Calculated properties

ordered Ga₀.₄Al₀.₆As₀.₈Sb₀.₂ (space group R3m, #160), (112̄0) face, thickness t = 4.1 Å | r²SCAN (remark: doubtful: it includes the strain energy of another functional's geometry) | surface energy γ: 0.58 J/m2
AgIn (space group C2/m), (100) surface, 11.9 Å film | optB88-vdW (remark: doubtful: it includes the strain energy of another functional's geometry) | surface energy γ: 0.53 J/m2
Cd₃SSe₂ (space group I4̄m2, #119), (100) face, thickness t = 6.5 Å | revPBE (remark: doubtful: it includes the strain energy of another functional's geometry) | surface energy γ: 0.31 J/m2
TiCo (space group Pm3̄m, #221), (110) face, thickness t = 8.3 Å | GGA-PBEsol | surface energy γ: 1.98 J/m2
V2W3 (space group C2/m), (110) surface, 4.1 Å film | optB88-vdW (remark: doubtful: it includes the strain energy of another functional's geometry) | surface energy γ: 3.39 J/m2
PdSi (space group P213), (001) surface, 9.8 Å film | r²SCAN (remark: doubtful: it includes the strain energy of another functional's geometry) | surface energy γ: 0.64 J/m2
monoclinic ZrO₂ (space group P2₁/c, #14), (010) face, thickness t = 7.9 Å | MACE-MPA-0 (machine-learned potential) | surface energy γ: 2.15 J/m2; vs experimental value: ZrO2 (monoclinic, P21/c): mean surface energy 3.4 J/m² (surface enthalpy, anhydrous surface, averaged over facets, calorimetry on nanoparticles)
InScN2 (space group P3m1), (11-20) surface, 3.5 Å film | GGA-PBEsol | surface energy γ: 1.41 J/m2
HfTi₂N₃ (space group I4/mmm, #139), (110) face, thickness t = 4.3 Å | GGA-PBEsol | surface energy γ: 1.60 J/m2
zinc-blende GaSb, (110) face, thickness t = 4.3 Å | GGA-PBE (remark: doubtful: it includes the strain energy of another functional's geometry) | surface energy γ: 0.38 J/m2
TaGeSi (space group P3₂12, #153), (0001) face, thickness t = 8.9 Å | GGA-PBEsol | surface energy γ: 2.28 J/m2
AlTaO₄ (space group C2/m, #12), (100) face, thickness t = 17.4 Å | LDA (remark: doubtful: it includes the strain energy of another functional's geometry) | surface energy γ: 1.80 J/m2
ordered ZnS₀.₇₅Se₀.₂₅ (space group P3m1, #156), (112̄0) face, thickness t = 5.7 Å | GGA-PBEsol | surface energy γ: 0.47 J/m2
AgCu (space group P4/nmm, #129), (001) face, thickness t = 14.3 Å | r²SCAN | surface energy γ: 1.02 J/m2
tetragonal GdC₂, (110) face, thickness t = 13.0 Å | r²SCAN+rVV10 (remark: not the ground state; doubtful: it includes the strain energy of another functional's geometry) | surface energy γ: 0.92 J/m2
gamma''-FeN, (110) face, thickness t = 9.0 Å | PET-OMat-S (machine-learned potential) | surface energy γ: 1.37 J/m2
Sc₅AlN₆ (space group C2/m, #12), (100) face, thickness t = 6.7 Å | LDA (remark: doubtful: it includes the strain energy of another functional's geometry) | surface energy γ: 1.44 J/m2
theta-Al₂O₃ (space group C2/m, #12), (100) face, thickness t = 22.9 Å | MACE-MPA-0 (machine-learned potential) | surface energy γ: 0.63 J/m2; vs experimental value: Al2O3 (phase not stated): mean surface energy 0.905 J/m² (face)
VTaC₂ (space group R3̄m, #166), (101̄0) face, thickness t = 5.3 Å | PET-OMat-S (machine-learned potential) | surface energy γ: 3.01 J/m2
Ag₃Al (space group Pmmn, #59), (100) face, thickness t = 4.6 Å | LDA (remark: doubtful: it includes the strain energy of another functional's geometry) | surface energy γ: 1.26 J/m2
AlCu (space group R-3m), (10-10) surface, 6.4 Å film | GGA-PBE (remark: doubtful: it includes the strain energy of another functional's geometry) | surface energy γ: 0.97 J/m2
ordered Ga₀.₇₅Al₀.₂₅P₀.₅As₀.₅ (space group Cm, #8), (010) face, thickness t = 9.8 Å | PET-OMat-S+D3(BJ) (machine-learned potential) | surface energy γ: 0.95 J/m2
reidite (ZrSiO4) (space group I41/a), (001) surface, 10.6 Å film | PBE+rVV10L (remark: doubtful: it includes the strain energy of another functional's geometry) | surface energy γ: 1.15 J/m2
Pb₃Sn₂S₅ (space group C2/m, #12), (010) face, thickness t = 11.7 Å | optB86b-vdW (remark: doubtful: it includes the strain energy of another functional's geometry) | surface energy γ: 0.34 J/m2
Na₃Ag₂Cl₅ (space group R3̄m, #166), (112̄0) face, thickness t = 4.0 Å | PET-MAD-S 1.6 (machine-learned potential) | surface energy γ: 0.25 J/m2
MgCu₃ (space group R3̄m, #166), (112̄0) face, thickness t = 8.1 Å | revPBE (remark: doubtful: it includes the strain energy of another functional's geometry) | surface energy γ: 1.03 J/m2
Co₃NiB₂ (space group Fmm2, #42), (110) face, thickness t = 5.4 Å | GGA-PBE | surface energy γ: 2.45 J/m2
LiBeAs (space group P4/nmm, #129), (100) face, thickness t = 7.5 Å | SCAN (remark: doubtful: it includes the strain energy of another functional's geometry) | surface energy γ: 0.67 J/m2
FeB-type TiSi (space group Pnma), (010) surface, 7.3 Å film | r²SCAN | surface energy γ: 2.01 J/m2
YP (space group Fm-3m), (001) surface, 14.0 Å film | GGA-PBEsol | surface energy γ: 0.85 J/m2
CdSe (space group Fm3̄m, #225), (001) face, thickness t = 11.5 Å | PET-OMat-S (machine-learned potential) | surface energy γ: 0.21 J/m2
hexagonal NbSi₂, (0001) face, thickness t = 6.6 Å | GGA-PBEsol | surface energy γ: 2.51 J/m2